Formula  Case  Functional  Remark  log10 of the uptake rate ratio of Mo(110) to Si3N4 at 150 °C  log10 of the uptake rate ratio of Mo(110) to Si3N4 at 250 °C  log10 of the uptake rate ratio of Mo(110) to Si3N4 at 350 °C
bare Mo(110) versus amorphous Si3N4 with 4.3 NH2 and 4.3 NH per nm²  initial uptake of Mo(CO)6 after the inhibitor aniline (100 Pa; a layer with a one-molecule gap in each cell wherever it stays), precursor at 10 Pa  transition-state theory on optB88-vdW//r2SCAN+rVV10 (no better than guessing on published processes)  r2SCAN+rVV10 missed its lab check on sticking probabilities; first steps on ideal surfaces, not a film's selectivity; one patch of a glass that a learned potential made; the slab has a lower form; this approach missed its lab check on selectivity; uptake on Mo(110) may be too high  10.4  9.2  8.4